Simulation summary

| formula | system | method | remark | energy relative to its polar form at -2 V/nm [meV per 10-atom cell] | energy relative to its polar form at -1 V/nm [meV per 10-atom cell] | energy relative to its polar form at -0.4 V/nm [meV per 10-atom cell] | energy relative to its polar form at 0 V/nm [meV per 10-atom cell] | energy relative to its polar form at 0.4 V/nm [meV per 10-atom cell] | energy relative to its polar form at 1 V/nm [meV per 10-atom cell] |
|---|---|---|---|---|---|---|---|---|---|
| CuInP2S6-type monolayer of CuGaP2Se6 at the transition state of uniform reversal with its dipole like the polar form's | up-polarized, external out-of-plane field D/ε0, positive upward, fixed geometry | DFT-LDA | not checked against measurements | 17.52 | 19.78 | 21.18 | 22.13 | 23.09 | 24.57 |